Calculated properties

## Cu2InO4Sc [C2/m]
DFT (LDA) results
remark: doubtful: it includes the strain energy of another functional's geometry
heat of formation: -2.0 eV atom⁻¹

## BaPdZn2 [R-3m]
r²SCAN+SOC results
heat of formation: -0.5 eV atom⁻¹

## CuGeLu [P6_3mc]
DFT-PBEsol results
heat of formation: -0.7 eV atom⁻¹

## Ca4Co4BCSi2 [C2/m]
PET-OMat-S (machine-learned potential) results
heat of formation: -0.3 eV atom⁻¹

## ZrW2Si6 [C222]
WC results
heat of formation: -0.4 eV atom⁻¹

## AuInSn2 [P4mm]
DFT-PBEsol results
heat of formation: -0.1 eV atom⁻¹

## As2Co2Sr [I4/mmm]
PET-OMat-S (machine-learned potential) results
heat of formation: -0.6 eV atom⁻¹

## Cd3HgSSe3 [Amm2]
DFT-PBEsol results
heat of formation: -0.5 eV atom⁻¹

## LuScTe3 [Cmc2_1]
HSE06+D3(BJ) results
heat of formation: -1.5 eV atom⁻¹

## BGa3P4 [P-4m2]
DFT-PBEsol results
heat of formation: -0.3 eV atom⁻¹

## As4MgWZn2 [I-42m]
PET-OMat-S (machine-learned potential) results
heat of formation: 0.0 eV atom⁻¹

## Al4As5Ga [Imm2]
DFT-r2SCAN results
heat of formation: -0.6 eV atom⁻¹